{"formula": "ordered Cd0.25Mg0.25Hg0.5S0.75Se0.25", "sg": "Pm, #6", "xc": "WC", "remark": "doubtful: it includes the strain energy of another functional's geometry", "energy of mixing from CdHg3S3Se and CdMg3S3Se in the Amm2 structure [meV/atom]": 7.688}